{"formula": "monoclinic arsenic(III) telluride", "case": "F_Te center, 4i Wyckoff site, 3 As neighbours, mean distance 2.82 Å", "xc": "r2SCAN+rVV10", "distance between F and its nearest neighbor As in the +1 charge state [Å]": 1.81, "fluorine displacement from the lattice site in the +1 charge state [Å]": 1.11, "distance between F and its nearest neighbor As in the -1 charge state [Å]": 1.85, "fluorine displacement from the lattice site in the -1 charge state [Å]": 1.23}